Crystal, Symmetry, Theory, V/N [Å3/atom]
MoMnAs2, "P2_1/m, No. 11", DFT (r2SCAN), 17
K2SrCd2O4, C2/m, DFT (r2SCAN), 19
LiScO2, R-3m, DFT (r2SCAN), 10
LiFeAlH6, "P6_3, No. 173", DFT (PBEsol), 7